First-principles data

compound & symmetry & system & functional & work function φ [eV] & lab value \\
\hline
Al$_{4}$Cu$_{4}$Ba(1 0 1) surface & I4/mmm, #139 & - & DFT-r2SCAN & 4.17 & - \\
C15 Co$_{2}$Y(1 1 1) surface & - & - & DFT-r2SCAN & 2.60 & - \\
In$_{8}$GeO$_{8}$(1 1 1) surface & Fm-3m, #225 & - & DFT-PBEsol & 4.24 & - \\
AlNiGe(1 1 0) surface & F-43m, #216 & spin-unpolarized & DFT-r2SCAN & 4.73 & - \\
PtCo$_{3}$Fe$_{8}$(1 1 2) surface & I4/mmm, #139 & - & DFT-r2SCAN & 4.07 & - \\
Ba$_{3}$P(1 1 1) surface & C2/m, #12 & - & DFT (LDA) & 2.42 & - \\
C40 tantalum disilicide(11-22) surface & P6$_{2}$22, #180 & - & r2SCAN+rVV10 & 4.62 & TaSi2 (P6222): work function 4.71 eV (298 K) \\
CuHfSi$_{2}$(1 1 2) surface & P4/nmm, #129 & - & DFT-PBEsol & 4.48 & - \\
TcW$_{3}$(2 1 1) surface & Fm-3m, #225 & - & DFT-r2SCAN & 4.35 & - \\
PtGaIrTeS2 & P21 & (20-1) surface & DFT-r2SCAN & 5.14 & - \\
CuPdBa$_{2}$(0001) surface & P6$_{3}$/mmc, #194 & - & r2SCAN+rVV10 & 2.60 & - \\
Pd$_{4}$BaSb$_{3}$(0 1 0) surface & Cmcm, #63 & - & DFT-r2SCAN & 4.53 & - \\
NiCoZr$_{2}$GeSb(1 0 1) surface & P2$_{1}$/m, #11 & - & DFT-r2SCAN & 3.63 & - \\
C15 Co$_{2}$Hf(3 3 1) surface & Fd-3m, #227 & - & DFT-r2SCAN & 3.88 & - \\
Al$_{2}$Pt$_{5}$O$_{4}$(01-15) surface & R-3m, #166 & - & DFT-r2SCAN & 5.19 & - \\
In$_{6}$HgTe$_{4}$(1 1 -1) surface & P-1, #2 & - & r2SCAN+rVV10 & 4.51 & - \\
W$_{4}$Ta$_{3}$B$_{2}$(1 0 1) surface & Cmmm, #65 & - & DFT-r2SCAN & 4.76 & - \\
inverse Heusler Fe2CoSi & F-43m & (210) surface & DFT-r2SCAN & 4.34 & - \\
RuBe2Si & P4/mmm & (110) surface & DFT-PBEsol & 4.95 & - \\
TiC (titanium monocarbide) & P6$_{3}$/mmc, #194 & (10-10)-oriented surface & DFT-r2SCAN & 4.51 & TiC (Fm-3m): work function 3.35 eV (effective Richardson value, thermionic emission) \\
NiScC$_{2}$(1 1 0) surface & P4/nmm, #129 & spin-unpolarized & DFT-r2SCAN & 3.63 & - \\
Nb$_{19}$Ge$_{5}$(1 2 3) surface & Pmmm, #47 & - & DFT-r2SCAN & 3.83 & - \\
WScB$_{4}$(2 2 1) surface & Cmmm, #65 & - & DFT-r2SCAN & 4.51 & - \\
TaTiCN(1 1 0) surface & P4/mmm, #123 & - & DFT-r2SCAN & 3.38 & - \\